Calculated properties

Calculations on RuPS(100) surface [No. 14] (16.0 Å slab) with rSCAN (remark: doubtful: it includes the strain energy of another functional's geometry) yield a γ_surf of 1.28 J/m2.

With HISS+SOC, we obtain for RhKCs2Cl6(110) surface [No. 225] (7.4 Å slab) (remark: doubtful: it includes the strain energy of another functional's geometry) a γ_surf of 0.19 J/m2.